thermal ALD of NiSi2 on Si-terminated NiSi2(111) from Ni(CH2CHCH2)2, then SiHCl3, then H2, doses: 10 Pa for 2 s then 100 Pa for 10 s then 100 Pa for 10 s, with 5 s purges by a mean-field microkinetic model on rev-vdW-DF2 (worse than guessing on published processes) (remark: this model missed its lab check; growth from the precursor alone may be false; the model has no sink for the precursor's carbon, so any that stays limits growth; saturation is unsure, as dense layers rebuild the surface; unlimited, CVD-like growth from an endless supply of gas, off the film's composition, with solid C favoured) => net GPC (Ni, 300 °C) 8.5 atoms/nm², net GPC (Si, 300 °C) 0.053 atoms/nm², net GPC (Ni, 400 °C) 800 atoms/nm², net GPC (Si, 400 °C) 0.92 atoms/nm²
thermal atomic layer deposition of NiSi from Ni(CH2CHCH2)2 followed by SiH4 on the mixed Ni/Si-terminated NiSi(111) surface, doses: 10 Pa for 2 s then 100 Pa for 10 s, with 5 s purges by a mean-field microkinetic model on optB88-vdW//rev-vdW-DF2 (worse than guessing on published processes) (remark: this model missed its lab check; growth from the precursor alone may be false; the model has no sink for the precursor's carbon, so any that stays limits growth; unlimited, CVD-like growth from an endless supply of gas, off the film's composition, with solid C favoured; the amount may depend on the film's assumed reach; the precursor alone deposits more if its residues can form a compound) => net GPC (Ni, 400 °C) 37 atoms/nm², net GPC (Si, 400 °C) 75 atoms/nm²
Ni2Si thermal ALD (Ni(CH2CHCH2)2 → Si2H6) on Ni-terminated delta-Ni2Si(100) (b < a < c), doses: 10 Pa for 2 s then 100 Pa for 10 s, with 5 s purges by a mean-field microkinetic model on optB88-vdW//rev-vdW-DF2 (worse than guessing on published processes) (remark: this model missed its lab check; growth from the precursor alone may be false; the precursor already loosens a ligand as it lands; the model has no sink for the precursor's carbon, so any that stays limits growth; saturation is unsure, as dense layers rebuild the surface; unlimited, CVD-like growth from an endless supply of gas, off the film's composition, with solid C favoured; the amount may depend on the film's assumed reach) => net GPC (Ni, 300 °C) 1400 atoms/nm², net GPC (Si, 300 °C) 2800 atoms/nm²